{"compound": "LiAsCr4O8", "space_group": "I-4m2", "system": "+1% biaxial strain in the (001) plane", "method": "GGA-PBEsol", "net magnetization [Bohr magnetons per atom]": 0.00}